gas-phase dissociation iPr-amd → (CH3)2CHNC(CH3)N + iPr, parent molecule: the neutral radical of the N,N'-diisopropylacetamidinato ligand by ωB97M-V//ωB97X-D3(BJ) (remark: not checked against measurements) -> bond strength (BDE, 0 K) 3.14 eV
dissociation of SiH₂(NH₂)₂ into SiH(NH₂)₂ and H in the gas phase by PBE0-D3(BJ)//ωB97X-D3(BJ) (remark: not checked against measurements) -> bond strength (BDE, 0 K) 3.74 eV
dissociation of SiClBr into SiBr and Cl in the gas phase by r2SCAN-D4//ωB97X-D3(BJ) (remark: not checked against measurements) -> bond strength (BDE, 0 K) 4.38 eV
dissociation of AlH₂Cl into AlHCl and H in the gas phase by PBE0-D3(BJ)//ωB97X-D3(BJ) (remark: not checked against measurements) -> bond strength (BDE, 0 K) 3.34 eV
dissociation of ZnH(SiH₃) into Zn(SiH₃) and H in the gas phase by PBE0-D3(BJ)//ωB97X-D3(BJ) (remark: not checked against measurements) -> bond strength (BDE, 0 K) 3.07 eV
dissociation of LaCl₃(NH₃) into LaCl₂(NH₃) and Cl in the gas phase by r2SCAN-D4//ωB97X-D3(BJ) (remark: not checked against measurements) -> bond strength (BDE, 0 K) 5.49 eV
dissociation of NbO₂Br into NbOBr and O in the gas phase by ωB97M-V//ωB97X-D3(BJ) (remark: not checked against measurements) -> bond strength (BDE, 0 K) 6.57 eV
the gas-phase dissociation SnH2(NMe3) → SnH(NMe3) + H by PBE0-D3(BJ)//ωB97X-D3(BJ) (remark: not checked against measurements) -> bond strength (BDE, 0 K) 2.65 eV
dissociation of OsF₆ into OsF₅ and F in the gas phase by PBE0-D3(BJ)//ωB97X-D3(BJ) (remark: not checked against measurements) -> bond strength (BDE, 0 K) 3.39 eV
dissociation of SrBr₂ into SrBr and Br in the gas phase by ωB97M-V//ωB97X-D3(BJ) (remark: not checked against measurements) -> bond strength (BDE, 0 K) 4.33 eV
the gas-phase dissociation WF5Cl → WF5 + Cl by r2SCAN-D4//ωB97X-D3(BJ) (remark: not checked against measurements) -> bond strength (BDE, 0 K) 3.67 eV
PbO → Pb + O (gas phase) by PBE0-D3(BJ)//ωB97X-D3(BJ) (remark: not checked against measurements; an atom's spin-orbit lowering may be too small) -> bond strength (BDE, 0 K) 3.83 eV
ZnCl₂ + NH₃ dissociation channel of the isolated ZnCl₂(NH₃) molecule by CCSD(T)//ωB97X-D3(BJ) (remark: not checked against measurements) -> bond strength (BDE, 0 K) 0.87 eV
gas-phase dissociation MoMe(CO)3 → Mo(CO)3 + CH3 by PBE0-D3(BJ)//ωB97X-D3(BJ) (remark: not checked against measurements) -> bond strength (BDE, 0 K) 1.66 eV
the gas-phase dissociation BCl3(NH3) → BCl2(NH3) + Cl by PBE0-D3(BJ)//ωB97X-D3(BJ) (remark: not checked against measurements) -> bond strength (BDE, 0 K) 4.88 eV
dissociation of TaH₂F into TaHF and H in the gas phase by r2SCAN-D4//ωB97X-D3(BJ) (remark: not checked against measurements; a ground state's spin is unsure) -> bond strength (BDE, 0 K) 3.28 eV
gas-phase dissociation ZnCl2(SMe2) → ZnCl(SMe2) + Cl by r2SCAN-D4//ωB97X-D3(BJ) (remark: not checked against measurements) -> bond strength (BDE, 0 K) 4.56 eV
the gas-phase dissociation SiS2 → SiS + S by CCSD(T)//ωB97X-D3(BJ) (remark: not checked against measurements) -> bond strength (BDE, 0 K) 3.34 eV
dissociation of RuO₂F into RuOF and O in the gas phase by CCSD(T)//ωB97X-D3(BJ) (remark: not checked against measurements; some of this molecule's thresholds have a large triples correction; a ground state's spin is unsure) -> bond strength (BDE, 0 K) 4.82 eV
dissociation of CFI into CF and I in the gas phase by CCSD(T)//ωB97X-D3(BJ) (remark: not checked against measurements) -> bond strength (BDE, 0 K) 1.90 eV
dissociation of MoOS₂ into MoS₂ and O in the gas phase by ωB97M-V//ωB97X-D3(BJ) (remark: not checked against measurements) -> bond strength (BDE, 0 K) 5.65 eV
the gas-phase dissociation InCl2(OSiH3) → InCl(OSiH3) + Cl by r2SCAN-D4//ωB97X-D3(BJ) (remark: not checked against measurements) -> bond strength (BDE, 0 K) 3.60 eV
gas-phase dissociation MoO(OEt) → Mo(OEt) + O by PBE0-D3(BJ)//ωB97X-D3(BJ) (remark: not checked against measurements) -> bond strength (BDE, 0 K) 6.51 eV
the gas-phase dissociation HfI(NMe2)3 → HfI(NMe2)2 + NMe2 by PBE0-D3(BJ)//ωB97X-D3(BJ) (remark: not checked against measurements) -> bond strength (BDE, 0 K) 4.13 eV